Computed values

Q: What does MACE-MPA-0 (machine-learned potential) give for rhombohedral Ca2AgPt3 [No. 166]?
A: The lowest ω_opt(Γ) (< 0 if imaginary) is 62.02 cm^-1.

Task: estimate the DFT-r2SCAN result for orthorhombic Si3GeO8 [No. 71].
Answer: atomic volume 8.2 Å3/atom

Task: estimate the r2SCAN+D4 result for monoclinic Ca3MgZn2N2Sb2 [No. 6] (lattice fixed to that of Ca3MgZn2N2As2).
Answer: density of states within about 0.2 eV of the Fermi energy 0.075 states/eV per atom

Task: estimate the rev-vdW-DF2 result for monoclinic RhTeCl [No. 12].
Answer: atomic volume 23.0 Å3/atom